| compound | theory | remark | optical dielectric constant of the film along the surface normal |
|---|---|---|---|
| film of orthorhombic LaScO3(100) on rutile IrO2(100) | r2SCAN+rVV10 | this method missed its lab check | 4.66 |
| film of hexagonal BeO(10-10) on β-Mo2N(100) | r2SCAN+rVV10 | this method missed its lab check | 2.95 |
| Pnma SrZrO3(010) on I41/amd Mo2N(001) | r2SCAN+rVV10 | this method missed its lab check | 4.25 |
| film of tetragonal Zr3GeO8(001) on δ-NbN(100) | r2SCAN+rVV10 | carriers leaked into the film; this method missed its lab check | 4.56 |
| film of ferroelectric orthorhombic HfO2(210) on hexagonal WN(0001) | r2SCAN+rVV10 | this method missed its lab check | 4.69 |
| film of cubic HfO2(111) (distorted by relaxation) on cubic TaN(100) | r2SCAN+rVV10 | this method missed its lab check | 4.86 |
| film of ferroelectric orthorhombic HfO2(100) on bcc W(100) | r2SCAN+rVV10 | this method missed its lab check | 4.63 |
| Cmc21 Si2N2O(110) on I4/mmm WSi2(001) | r2SCAN+rVV10 | this method missed its lab check | 3.20 |
| film of rock-salt MgO(100) on cubic TaN(100), which rearranged | r2SCAN+rVV10 | this method missed its lab check | 3.02 |
| film of cubic MgAl2O4(100) on cubic Fe(100) | r2SCAN+rVV10 | this method missed its lab check | 2.94 |
| film of tetragonal LaOBr(001) on hexagonal Co(10-10) | r2SCAN+rVV10 | carriers leaked into the film; this method missed its lab check | 4.27 |
| Pnma LaYO3(001) on Fm-3m Cu(110) | r2SCAN+rVV10 | this method missed its lab check | 4.39 |